Computed values

Gd,Si-codoped polar orthorhombic (Pca2_1) HfO2 with Gd on 12.5% and Si on 6.25% of the cation sites and compensating vacancies on 3.12% of the O sites, at zero stress, single quasirandom Hf26Gd4Si2O62 supercell without domain walls, tensor axes: 1 long axis, 3 along P (P = 0 in fluorite)
functional: LDA
remark: not checked against measurements; the polar phase is strongly distorted
elastic constant C11: 272 GPa
elastic constant C22: 357 GPa
elastic constant C33: 339 GPa
elastic constant C23: 112 GPa
elastic constant C13: 86 GPa
elastic constant C12: 103 GPa

wurtzite-type Al0.83Sc0.17N with charge-balanced vacancy concentrations of 2.08% on the cation sublattice and 2.08% on the N sublattice, zero stress, single Al39Sc8N47 SQS, monodomain state
functional: LDA
elastic constant C11: 318 GPa
elastic constant C12: 145 GPa
elastic constant C13: 118 GPa
elastic constant C33: 229 GPa
elastic constant C44: 97 GPa

wz-AlN with a cation-site In concentration of 8.33%, (0001) film, -3% biaxial strain, one Al44In4N48 SQS, single-domain
functional: LDA
remark: not checked against measurements
elastic constant C11: 427 GPa
elastic constant C12: 184 GPa
elastic constant C13: 119 GPa
elastic constant C33: 448 GPa
elastic constant C44: 94 GPa

B/Lu co-substituted wurtzite AlN with cation-site fractions of 16.7% B and 16.7% Lu, zero stress, single Al32B8Lu8N48 SQS, monodomain state
functional: LDA
remark: not checked against measurements
elastic constant C11: 301 GPa
elastic constant C12: 139 GPa
elastic constant C13: 124 GPa
elastic constant C33: 287 GPa
elastic constant C44: 103 GPa

wz-Al0.83Sc0.17N with a cation-site Gd concentration of 8.33%, zero stress, single Al36Sc8Gd4N48 SQS, monodomain state
functional: r²SCAN
remark: not checked against measurements
elastic constant C11: 305 GPa
elastic constant C12: 144 GPa
elastic constant C13: 122 GPa
elastic constant C33: 255 GPa
elastic constant C44: 96 GPa

layer-doped Pca21 HfO2 (Sr cation fraction 6.25%, adjacent cation planes parallel to the ab plane filled in succession, charge compensated by vacancies on 3.12% of the O sublattice), stress-free Hf30Sr2O62 cell, monodomain, 1 = long axis, 3 = polarization direction with fluorite as the nonpolar reference
functional: LDA
remark: not checked against measurements
elastic constant C11: 398 GPa
elastic constant C22: 343 GPa
elastic constant C33: 370 GPa
elastic constant C23: 115 GPa
elastic constant C13: 133 GPa
elastic constant C12: 159 GPa

polar orthorhombic (Pca21) HfO2 with La on 6.25% of the cation sites and Mo on 3.12% of the cation sites, stress-free, one quasi-random Hf29La2MoO64 cell, single domain, axis 1 the long one and 3 along the polarization as counted from fluorite
functional: GGA-PBEsol
remark: not checked against measurements
elastic constant C11: 329 GPa
elastic constant C22: 370 GPa
elastic constant C33: 361 GPa
elastic constant C23: 126 GPa
elastic constant C13: 104 GPa
elastic constant C12: 133 GPa

Be/Si co-substituted wurtzite GaN with cation-site fractions of 25% Be and 25% Si, zero stress, single Ga24Be12Si12N48 SQS, monodomain state
functional: LDA
remark: not checked against measurements
elastic constant C11: 389 GPa
elastic constant C12: 126 GPa
elastic constant C13: 100 GPa
elastic constant C33: 434 GPa
elastic constant C44: 113 GPa

Mg/Si co-substituted wurtzite GaN with cation-site fractions of 12.5% Mg and 12.5% Si, zero stress, single Ga36Mg6Si6N48 SQS, monodomain state
functional: HSE
remark: not checked against measurements
elastic constant C11: 348 GPa
elastic constant C12: 128 GPa
elastic constant C13: 97 GPa
elastic constant C33: 367 GPa
elastic constant C44: 97 GPa

Mo-substituted orthorhombic Pca2_1 HfO2 (Mo on 6.25% of cation sites) compensated by vacancies on 3.12% of cation sites, at zero stress, single quasirandom Hf29Mo2O64 supercell without domain walls, tensor axes: 1 long axis, 3 along P (P = 0 in fluorite)
functional: r²SCAN+rVV10
remark: not checked against measurements
elastic constant C11: 335 GPa
elastic constant C22: 366 GPa
elastic constant C33: 357 GPa
elastic constant C23: 116 GPa
elastic constant C13: 93 GPa
elastic constant C12: 126 GPa

ZrO2:Gd (Pca2₁, 6.25% cation-site substitution, 1.56% of O sites vacant for charge balance), biaxially strained (0%) (001) film, one Zr30Gd2O63 special quasi-random supercell, monodomain state, direction 1 the long axis and direction 3 the polar axis, with P measured from fluorite
functional: r²SCAN
remark: not checked against measurements
elastic constant C11: 337 GPa
elastic constant C22: 376 GPa
elastic constant C33: 382 GPa
elastic constant C23: 131 GPa
elastic constant C13: 109 GPa
elastic constant C12: 137 GPa

polar orthorhombic (Pca21) HfO2 with Sc on 6.25% of the cation sites and Nb on 6.25% of the cation sites, at zero stress, single quasirandom Hf28Sc2Nb2O64 supercell without domain walls, tensor axes: 1 long axis, 3 along P (P = 0 in fluorite)
functional: r²SCAN+rVV10
remark: not checked against measurements
elastic constant C11: 397 GPa
elastic constant C22: 411 GPa
elastic constant C33: 401 GPa
elastic constant C23: 132 GPa
elastic constant C13: 113 GPa
elastic constant C12: 151 GPa

ZrO2:La (Pca2₁, 12.5% cation-site substitution, 3.12% of O sites vacant for charge balance), biaxially strained (0%) (001) film, one Zr28La4O62 special quasi-random supercell, monodomain state, direction 1 the long axis and direction 3 the polar axis, with P measured from fluorite
functional: r²SCAN
remark: not checked against measurements; the polar phase is strongly distorted
elastic constant C11: 277 GPa
elastic constant C22: 364 GPa
elastic constant C33: 354 GPa
elastic constant C23: 129 GPa
elastic constant C13: 88 GPa
elastic constant C12: 111 GPa

V-substituted orthorhombic Pca2_1 HfO2 (V on 12.5% of cation sites) compensated by vacancies on 3.12% of cation sites, at zero stress, single quasirandom Hf27V4O64 supercell without domain walls, tensor axes: 1 long axis, 3 along P (P = 0 in fluorite)
functional: GGA-PBEsol
remark: not checked against measurements
elastic constant C11: 265 GPa
elastic constant C22: 331 GPa
elastic constant C33: 324 GPa
elastic constant C23: 117 GPa
elastic constant C13: 78 GPa
elastic constant C12: 112 GPa

Ga/Y co-substituted wurtzite AlN with cation-site fractions of 12.5% Ga and 12.5% Y, zero stress, single Al36Ga6Y6N48 SQS, monodomain state
functional: GGA-PBEsol
remark: not checked against measurements
elastic constant C11: 307 GPa
elastic constant C12: 133 GPa
elastic constant C13: 117 GPa
elastic constant C33: 283 GPa
elastic constant C44: 88 GPa

wz-BeO with a cation-site Zn concentration of 8.33%, zero stress, single Be44Zn4O48 SQS, monodomain state
functional: r²SCAN+rVV10
remark: not checked against measurements
elastic constant C11: 421 GPa
elastic constant C12: 133 GPa
elastic constant C13: 100 GPa
elastic constant C33: 453 GPa
elastic constant C44: 130 GPa

Zn/Hf co-substituted wurtzite Al0.75Sc0.25N with cation-site fractions of 4.17% Zn and 4.17% Hf, zero stress, single Al32Sc12Hf2Zn2N48 SQS, monodomain state
functional: r²SCAN
remark: not checked against measurements
elastic constant C11: 314 GPa
elastic constant C12: 144 GPa
elastic constant C13: 129 GPa
elastic constant C33: 234 GPa
elastic constant C44: 99 GPa

wurtzite GaN with La on 16.7% of the cation sites, (0001) film at 0% biaxial strain, one quasi-random Ga40La8N48 cell, single domain
functional: r²SCAN
remark: not checked against measurements
elastic constant C11: 260 GPa
elastic constant C12: 123 GPa
elastic constant C13: 100 GPa
elastic constant C33: 285 GPa
elastic constant C44: 67 GPa

wz-ZnO with a cation-site Cd concentration of 25%, (0001) film, +2% biaxial strain, one Zn36Cd12O48 SQS, single-domain
functional: r²SCAN
remark: not checked against measurements
elastic constant C11: 182 GPa
elastic constant C12: 113 GPa
elastic constant C13: 101 GPa
elastic constant C33: 147 GPa
elastic constant C44: 36 GPa

Mg/Nb co-substituted wurtzite GaN with cation-site fractions of 4.17% Mg and 2.08% Nb, zero stress, single Ga45Mg2NbN48 SQS, monodomain state
functional: r²SCAN+rVV10
remark: not checked against measurements
elastic constant C11: 349 GPa
elastic constant C12: 135 GPa
elastic constant C13: 100 GPa
elastic constant C33: 377 GPa
elastic constant C44: 92 GPa

polar orthorhombic (Pca21) ZrO2 with Ti on 12.5% of the cation sites, (111) film at 0% biaxial strain, one quasi-random Zr28Ti4O64 cell, single domain, axis 1 the long one and 3 along the polarization as counted from fluorite
functional: LDA
remark: not checked against measurements
elastic constant C11: 359 GPa
elastic constant C22: 382 GPa
elastic constant C33: 362 GPa
elastic constant C23: 122 GPa
elastic constant C13: 102 GPa
elastic constant C12: 143 GPa

wz-GaN with a cation-site Sb concentration of 8.33%, zero stress, single Ga44Sb4N48 SQS, monodomain state
functional: r²SCAN
remark: not checked against measurements
elastic constant C11: 299 GPa
elastic constant C12: 112 GPa
elastic constant C13: 99 GPa
elastic constant C33: 349 GPa
elastic constant C44: 86 GPa

ZrO2:(Nb,N) in the polar Pca2₁ phase, 3.12% cation-site Nb and 1.56% anion-site N, at zero stress, single quasirandom Zr31NbO63N supercell without domain walls, tensor axes: 1 long axis, 3 along P (P = 0 in fluorite)
functional: r²SCAN
remark: not checked against measurements
elastic constant C11: 347 GPa
elastic constant C22: 386 GPa
elastic constant C33: 383 GPa
elastic constant C23: 126 GPa
elastic constant C13: 100 GPa
elastic constant C12: 130 GPa

polar orthorhombic (Pca21) Hf0.5Zr0.5O2 with Be on 6.25% of the cation sites and compensating vacancies on 3.12% of the O sites, stress-free, one quasi-random Hf15Zr15Be2O62 cell, single domain, axis 1 the long one and 3 along the polarization as counted from fluorite
functional: GGA-PBEsol
remark: not checked against measurements
elastic constant C11: 320 GPa
elastic constant C22: 363 GPa
elastic constant C33: 380 GPa
elastic constant C23: 128 GPa
elastic constant C13: 110 GPa
elastic constant C12: 127 GPa

wurtzite AlN with Zn on 4.17% of the cation sites and Hf on 4.17% of the cation sites, stress-free, one quasi-random Al44Zn2Hf2N48 cell, single domain
functional: r²SCAN+rVV10
remark: not checked against measurements
elastic constant C11: 384 GPa
elastic constant C12: 142 GPa
elastic constant C13: 114 GPa
elastic constant C33: 353 GPa
elastic constant C44: 114 GPa

La,Y-codoped polar orthorhombic (Pca2_1) ZrO2 with La on 6.25% and Y on 6.25% of the cation sites and compensating vacancies on 3.12% of the O sites, at zero stress, single quasirandom Zr28La2Y2O62 supercell without domain walls, tensor axes: 1 long axis, 3 along P (P = 0 in fluorite)
functional: HSE
remark: not checked against measurements; the polar phase is strongly distorted
elastic constant C11: 313 GPa
elastic constant C22: 382 GPa
elastic constant C33: 381 GPa
elastic constant C23: 132 GPa
elastic constant C13: 100 GPa
elastic constant C12: 130 GPa

wz-Al0.75Sc0.25N with a cation-site Gd concentration of 16.7%, zero stress, single Al28Sc12Gd8N48 SQS, monodomain state
functional: r²SCAN
remark: not checked against measurements
elastic constant C11: 256 GPa
elastic constant C12: 136 GPa
elastic constant C13: 123 GPa
elastic constant C33: 204 GPa
elastic constant C44: 84 GPa

wurtzite GaN with Sc on 50% of the cation sites, stress-free, one quasi-random Ga24Sc24N48 cell, single domain
functional: r²SCAN+rVV10
remark: not checked against measurements
elastic constant C11: 266 GPa
elastic constant C12: 151 GPa
elastic constant C13: 131 GPa
elastic constant C33: 150 GPa
elastic constant C44: 83 GPa

polar orthorhombic (Pca21) ZrO2 with Al on 6.25% of the cation sites and Ta on 6.25% of the cation sites, (001) film at 0% biaxial strain, one quasi-random Zr28Al2Ta2O64 cell, single domain, axis 1 the long one and 3 along the polarization as counted from fluorite
functional: LDA
remark: not checked against measurements
elastic constant C11: 369 GPa
elastic constant C22: 386 GPa
elastic constant C33: 382 GPa
elastic constant C23: 134 GPa
elastic constant C13: 118 GPa
elastic constant C12: 147 GPa

wurtzite AlN with Ca on 12.5% of the cation sites and Sn on 12.5% of the cation sites, stress-free, one quasi-random Al36Ca6Sn6N48 cell, single domain
functional: r²SCAN
remark: not checked against measurements
elastic constant C11: 308 GPa
elastic constant C12: 125 GPa
elastic constant C13: 104 GPa
elastic constant C33: 285 GPa
elastic constant C44: 91 GPa

Hf0.5Zr0.5O2:Ca (Pca2₁, 3.12% cation-site substitution, 1.56% of O sites vacant for charge balance), biaxially strained (+2%) (111) film, one Zr16Hf15CaO63 special quasi-random supercell, monodomain state, direction 1 the long axis and direction 3 the polar axis, with P measured from fluorite
functional: r²SCAN
remark: not checked against measurements
elastic constant C11: 266 GPa
elastic constant C22: 368 GPa
elastic constant C33: 372 GPa
elastic constant C23: 114 GPa
elastic constant C13: 73 GPa
elastic constant C12: 99 GPa

tin-doped Hf0.5Zr0.5O2 in the polar Pca2_1 phase, Sn on 6.25% of cation sites, biaxially strained (-2%) (001) film, one Hf15Zr15Sn2O64 special quasi-random supercell, monodomain state, direction 1 the long axis and direction 3 the polar axis, with P measured from fluorite
functional: LDA
remark: not checked against measurements
elastic constant C11: 467 GPa
elastic constant C22: 409 GPa
elastic constant C33: 420 GPa
elastic constant C23: 156 GPa
elastic constant C13: 151 GPa
elastic constant C12: 212 GPa